Computed values

* hexagonal SiC (4H, P6₃mc) with 3.0×10²¹ Zn atoms/cm³ occupying 6.25% of the Si positions, periodic array of neutral dopants, site beside 4 C (hexagonal), at the undoped r2SCAN lattice, site symmetry 3m, no spin-orbit coupling: LAK on r2SCAN geometries (remark: not checked against measurements; another form is close in energy, and other methods may prefer it; its carriers are neither clearly free nor bound; the valence band edge is ill-defined) calculated centre of gravity of the lowest minority-spin impurity band in the gap above the valence-band edge 0.14 eV, calculated E_IB,bottom − E_V for the lowest minority-spin impurity band in the gap -0.12 eV, calculated lowest minority-spin in-gap IB top above the VBM 0.92 eV, fractional occupancy of the lowest in-gap impurity band in the minority spin channel 78 %, Zn site-projected fraction of the lowest minority-channel impurity band in the gap 19 %, share of the lowest minority-spin intragap impurity band carried by the host atoms adjacent to the Zn dopant 44 %